First-principles data

NbO (Pm-3m), neutral Nb vacancy, Nb-rich; r2SCAN; formation energy: 1.58 eV
Ba₃ZnNb₂O₉ (P3̄m1), neutral vacant oxygen site, μ_O at the O-rich limit; r2SCAN; formation energy: 5.89 eV
sudburyite (PdSb), neutral vacant antimony site, μ_Sb at the Sb-rich limit; r2SCAN; formation energy: 1.53 eV
Ag₂CuSbSe₄ (I4̄2m), neutral vacant silver site, μ_Ag at the Ag-rich limit; r²SCAN+rVV10; formation energy: 0.33 eV
M'-type YTaO₄, neutral vacant oxygen site, μ_O at the O-rich limit; r2SCAN; formation energy: 6.34 eV
Ag₄Sn₃Se₈ (P4₁32), neutral vacant silver site, μ_Ag at the Ag-rich limit; r²SCAN+rVV10; formation energy: 0.15 eV
CuZr₄S₈ (F4̄3m), neutral vacant sulfur site, μ_S at the S-rich limit; r2SCAN; formation energy: 3.69 eV
CuNbO₃ (C2), neutral vacant oxygen site, μ_O at the O-rich limit; r2SCAN; formation energy: 4.64 eV